Formula	System	Theory	Remark	Result
initially bare Al(100), after adsorbing 12.6 Cl per nm²	1.27 nm² cell	r2SCAN+rVV10	a rebuilt layer, which a real surface needn't reach; from a provisional projection	initial (pre-modification) average ICOHP of the surviving Al–Al back bonds of a lifted surface Al that gains 4 Cl from the added atoms -2.57 eV; modified-surface mean ICOHP for the intact backbonds to Al at a lifted surface Al atom that binds 4 of the introduced Cl atoms -0.30 eV
clean (10-10) surface of AlN following HCl adsorption to a coverage of 6.5 molecules/nm²	simulation cell with a 0.93 nm² cross-section parallel to the surface	r2SCAN+rVV10	from a provisional projection	initial-state average ICOHP of the back bonds to Al left unbroken, for surface N that gains 1 added H neighbours -6.81 eV; ICOHP_avg,after of retained N–Al back bonds for surface N coordinated by 1 added H -5.55 eV
restructured a-Al2O3 with F after adsorption of 3.6 HF molecules per nm²	simulation cell with a 1.11 nm² cross-section parallel to the surface	r2SCAN+rVV10	a rebuilt layer, which a real surface needn't reach; from a provisional projection; one patch of a glass that a learned potential made	initial-state average ICOHP of the back bonds to Al left unbroken, for surface O that gains 1 added H neighbours -6.01 eV; ICOHP_avg,after of retained O–Al back bonds for surface O coordinated by 1 added H -5.53 eV